Computed values

PBEsol on HSE06 geometries run on SiO2/4H-SiC(11-20) stack, Si vacancy with added 2 H (charge -1; spin moment 1 μB; 2.1 Å into the 4H-SiC from the interface; nearest its centre are H at 0.9 Å, H at 0.9 Å and C at 1.8 Å) in a stack (remark: atoms' shifts narrowly missed their lab check; one small model of the interface) finished: initial-state C 1s binding-energy shift caused by the defect (one atom 1.8 Å from the defect's centre) = -0.84 eV, initial-state C 1s binding-energy shift caused by the defect (one atom 1.9 Å from the defect's centre) = -0.89 eV, initial-state C 1s binding-energy shift caused by the defect (one atom 2.1 Å from the defect's centre) = -1.40 eV, initial-state C 1s binding-energy shift caused by the defect (one atom 2.3 Å from the defect's centre) = -0.47 eV, initial-state Si 2p binding-energy shift caused by the defect (one atom 2.7 Å from the defect's centre) = -0.58 eV, initial-state Si 2p binding-energy shift caused by the defect (mean over 2 atoms 2.9 Å from the defect's centre) = -0.49 eV
PBEsol on HSE06 geometries run on Al2O3/4H-SiC(0001) stack, C dangling bond (backed by three Si) with added F (charge 0; 0.4 Å into the 4H-SiC from the interface at the C face (000-1) of 4H-SiC; nearest its centre are C at 0.7 Å, F at 0.7 Å and Si at 2.1 Å) in a stack (remark: atoms' shifts narrowly missed their lab check; one small model of the interface; includes a wider rearrangement of the stack) finished: initial-state C 1s binding-energy shift caused by the defect (one atom 0.7 Å from the defect's centre) = 2.14 eV, initial-state Si 2p binding-energy shift caused by the defect (one atom 2.1 Å from the defect's centre) = 0.09 eV, initial-state Si 2p binding-energy shift caused by the defect (one atom 2.2 Å from the defect's centre) = 0.16 eV, initial-state Si 2p binding-energy shift caused by the defect (one atom 2.3 Å from the defect's centre) = 0.25 eV, initial-state Al 2p binding-energy shift caused by the defect (one atom 2.5 Å from the defect's centre) = 0.26 eV, initial-state O 1s binding-energy shift caused by the defect (one atom 2.8 Å from the defect's centre) = -0.12 eV